First-principles data

Compound; Case; Method; Remark; Result
a-InGaO (In:Ga = 2:1); "O atom (bonded to 3 In and 1 Ga; 2.85 Å from the defect) at interstitial H (charge -1; as H on metal; nearest metals In at 1.8 Å, In at 2.0 Å, Ga at 2.7 Å, In at 3.5 Å and In at 3.6 Å)"; r²SCAN; "such values missed their lab check; a learned potential made the glass; usually not the lowest form at this charge; includes a lasting rearrangement of the glass"; "¹⁷O quadrupole coupling constant (C_Q) -3.16 MHz; ηQ 0.74"
amorphous In-Ga oxide (In:Ga = 3:1); "O atom (bonded to 3 Ga; 3.11 Å from the defect) at an O vacancy holding one H (charge -1; as H on metal; the missing O was bonded to 3 In and 1 Ga; nearest metals In at 2.1 Å, In at 2.2 Å, Ga at 2.5 Å, In at 2.7 Å and In at 3.6 Å)"; HSE06 on r²SCAN geometries; "such values missed their lab check; a learned potential made the glass; it may ionize in a larger cell; metals trap two of the electrons, and in HSE06 such forms are almost never as stable as charge +1"; ¹⁷O quadrupole coupling constant (C_Q) 5.25 MHz